Computed values

formula & space group & case & theory & remark & surface energy σ [J m-2] \\
\hline
NiAu3 & P4/mmm & (110) surface plane, 6.1 Å thick & HSE06 hybrid DFT & doubtful: it includes the strain energy of another functional's geometry & 1.21 \\
Rb2LiVS4 & Fddd & (010) surface plane, 9.8 Å thick & HSE06 hybrid DFT & - & 0.23 \\
Hf4TiC5 & I4/m & (100) surface, 3.6 Å film & MACE-MPA-0 (machine-learned potential) & - & 2.64 \\
Mg2ScPd & F-43m & (110) surface plane, 7.1 Å thick & r2SCAN meta-GGA & - & 1.02 \\